rVV10 run on AgTa2Sb3 (space group P-4m2), neutral Ag vacancy, 24-atom cell, from the pure elements (remark: doubtful: it includes the strain energy of another functional's geometry) finished: defect formation enthalpy ΔH_f = -0.34 eV
r2SCAN meta-GGA run on Ta2HfV2C5 (space group Immm), (010) slab, 8.8 Å thick film finished: computed VBM–CBM gap = 0.00 eV
r2SCAN meta-GGA run on rock salt lanthanum arsenide, (001) slab, 12.4 Å thick film finished: electron affinity χ = 3.71 eV
r2SCAN+rVV10 run on chromium(II) fluoride (space group P2_1/c), Ag-for-Cr substitution, 1-in-12 doping, with -1.2% equibiaxial strain parallel to (100) finished: total magnetic moment per cell = 43 μ_B, maximum local spin moment = 3.080 μ_B
DFT (PBE) run on Ge3Si5 (space group Cmm2), Ga-for-Si substitution (site 2 of 3), 10% Ga substitution finished: unit-cell parameter a = 7.892 Å, unit cell dimension b = 7.928 Å, cell parameter along the c axis = 5.612 Å, mean dopant–neighbour distance over the 4 closest atoms = 2.435 Å, per-atom volume change ΔV/V_0 = 1.274 %
DFT (PBEsol) run on Zn3CdS2Se2 (space group P3m1) finished: heat of formation = -0.66 eV per atom
DFT (PBE) run on Sn2GeSi (space group P3m1) finished: heat of formation = 0.16 eV per atom
DFT (PBE) run on AlCuNCl (space group P3m1) finished: bulk modulus K = 108 GPa
DFT-LDA run on MoYSe3 (space group P3m1), free-standing 2D crystal, thickness 1 layer finished: DOS within ~0.2 eV of E_F = 0.937 states/eV per atom, maximum local spin moment = 0.000 μ_B
PBE+D3(BJ) run on alpha-quartz silica, (0001) slab, 9.1 Å thick film finished: electron affinity χ = 4.60 eV [measured: SiO2 (phase not stated): electron affinity 0.9 eV]
PBE+D3(BJ) run on WSSe (space group R3m), free-standing 2D crystal, 2-layer slab (remark: doubtful) finished: ionization energy = 4.34 eV
DFT (PBEsol) run on Cu4Al3 (space group R-3m), (11-20) surface, 6.7 Å film finished: ⟨d_NN⟩ = 2.484 Å, film thickness t from the outermost nuclear positions = 5.710 Å, minimum interatomic distance = 2.384 Å
DFT-LDA run on rock salt silver chloride, (001) slab, 11.2 Å thick film finished: ionization energy = 5.92 eV [measured: AgCl (Fm-3m): ionisation energy 6 eV (photoemission threshold)]
HSE06@PBE run on PtSn2S2Se4 (space group Cm) finished: computed min. direct gap = 1.476 eV
DFT (PBE) run on Si2Ge5C (space group P-42m) finished: mean atomic volume = 19.8 Å³/atom
WC run on AlB2N3 (space group I-4m2), (100) slab, 4.1 Å thick film finished: ionization energy = 5.33 eV